First-principles data

When a Hf₂NbVN₄(010) slab [Cm] (t_film = 4.7 Å) is calculated with PBEsol, the density of states within about 0.2 eV of the Fermi level is 0.651 states/eV per atom. We ran r²SCAN on a Sc₂Pd₂Ga(001) slab [Immm] (t_film = 11.5 Å) and found that its density of states within about 0.2 eV of the Fermi level is 0.601 states/eV per atom. We ran r²SCAN+SOC on a L10 VPt(110) slab (t_film = 5.7 Å) and found that its density of states within about 0.2 eV of the Fermi level is 1.022 states/eV per atom. When a Ca₂MgRh₃(101̄0) slab [P6₃/mmc] (t_film = 14.2 Å) is calculated with r²SCAN, the density of states within about 0.2 eV of the Fermi level is 0.769 states/eV per atom.